First-principles data

Ag$_{3}$HfInO$_{5}$ in P$\bar{3}$1m by r²SCAN → magnetic moment 0.00 μB/atom
Tl2HgSnTe4 in I-42m by r2SCAN+rVV10 → magnetic moment 0.00 μB/atom
Mn$_{3}$Ni$_{2}$O$_{8}$ in P$\bar{1}$ by r²SCAN → magnetic moment 0.38 μB/atom
CaLiSb in P4/nmm by r²SCAN → magnetic moment 0.00 μB/atom
Mo$_{2}$O$_{6}$Sr in Pnma by r²SCAN → magnetic moment 0.00 μB/atom
Be$_{2}$CN$_{2}$O in Pmn2$_{1}$ by r2SCAN+rVV10 → magnetic moment 0.00 μB/atom
Al$_{3}$Ba$_{2}$La$_{4}$O$_{18}$Ti$_{2}$W in P$\bar{3}$ by HSE → magnetic moment 0.10 μB/atom
Fe2Ni2Ir in P21/m by r²SCAN (remark: the magnetic order is undecided) → magnetic moment 1.71 μB/atom
lead(IV) oxide in P$\bar{3}$m1 by vdW-DF-cx → magnetic moment 0.00 μB/atom
Ni$_{6}$O$_{11}$V$_{2}$ in P$\bar{3}$ by r2SCAN+U → magnetic moment 0.00 μB/atom
orthorhombic magnesium silicon nitride by r²SCAN → magnetic moment 0.00 μB/atom
ordered Sc$_{0.8}$Al$_{0.2}$N in Pmn2$_{1}$ by r²SCAN → magnetic moment 0.00 μB/atom
manganese arsenide in P6$_{3}$/mmc by r²SCAN → magnetic moment 2.00 μB/atom [experiment: MnAs (NiAs type, P63/mmc): saturation moment per atom 1.7 μB (extrapolated to 0 K, magnetization)]
GeSbTe3 in R3m by vdW-DF-cx → magnetic moment 0.00 μB/atom
PdRu2O4 in Pm by r²SCAN → magnetic moment 0.02 μB/atom
Ir$_{2}$Si$_{3}$ in Pbcn by r²SCAN → magnetic moment 0.00 μB/atom
GeS$_{5}$V$_{2}$ in C222 by r2SCAN+rVV10 → magnetic moment 0.00 μB/atom
Be$_{4}$CCaN$_{2}$ in P$\bar{3}$m1 by r²SCAN → magnetic moment 0.00 μB/atom
magnesium telluride in P4$_{2}$/mnm by r2SCAN+rVV10 → magnetic moment 0.00 μB/atom
CdGe$_{5}$Mo$_{2}$O$_{12}$ in P312 by r2SCAN+U → magnetic moment 0.00 μB/atom
GaS2 in Pbcn by r2SCAN+rVV10 → magnetic moment 0.00 μB/atom
GeNb$_{2}$O$_{7}$ in C2/c by r2SCAN+rVV10 → magnetic moment 0.00 μB/atom
BaAu3GaS4 in C2/c, No. 15 by r²SCAN → magnetic moment 0.00 μB/atom
Bi$_{4}$O$_{4}$Se$_{3}$ in I4mm by r2SCAN+D4 → magnetic moment 0.00 μB/atom